First-principles data

According to TASK, neutral interstitial Cl (Cl_{i}) in tetragonal FeWO4Cl (P4/nmm) (28-atom simulation cell) (remark: not the ground state) has a total magnetic moment per cell of 19 Bohr magnetons and a maximum spin magnetic moment on a single atom of 4.195 Bohr magnetons.
At the r2SCAN level, a P dopant on a Se site (P_{Se}) in tetragonal Sr2Mn2OSe2F2 (I4/mmm) (1 of 8 replaced) (remark: doubtful) shows a total magnetic moment per cell of 0.014 Bohr magnetons and a maximum spin magnetic moment on a single atom of 4.065 Bohr magnetons.
According to TASK, a neutral Zr vacancy (V_{Zr}) in tetragonal HfZrN2O (I4mm) (25-atom simulation cell) has a total magnetic moment per cell of 4.004 Bohr magnetons and a maximum spin magnetic moment on a single atom of 0.530 Bohr magnetons.
At the N12-SX level, a neutral La-on-Ba antisite defect (La_{Ba}) in tetragonal Ba2LaCo2TaO8 (P4/mmm) (28-atom simulation cell) shows a total magnetic moment per cell of 5 Bohr magnetons and a maximum spin magnetic moment on a single atom of 1.827 Bohr magnetons.